{"compound": "Bi2RuScO6", "space_group": "P4/mmm", "method": "mTASK", "net magnetic moment [μB per atom]": 0.12}
{"compound": "YCr2AlO6", "space_group": "R3", "method": "HSE06 hybrid DFT", "density [g/cm³]": 5.086, "mean distance to the nearest neighbour [Å]": 1.965, "lattice constant a [Å]": 5.123, "lattice constant c [Å]": 13.61, "mean distance from the Y site to its 6 nearest neighbours [Å]": 2.274}
{"compound": "Ir4Cu", "space_group": "I4/m", "method": "MACE-MPA-0 (machine-learned potential)", "lowest optical phonon at the zone centre (negative if imaginary) [cm⁻¹]": 108.3}
{"compound": "ZnV2O6", "space_group": "C2", "system": "uniaxially strained by -2% along [100]", "method": "DFT (PBEsol)", "remark": "doubtful", "lattice constant a [Å]": 9.612, "lattice constant b [Å]": 3.588, "lattice constant c [Å]": 6.728, "shortest distance from Zn to its first shell of neighbours [Å]": 1.909, "longest distance from Zn to its first shell of neighbours [Å]": 2.026, "mean transverse strain [%]": -0.716}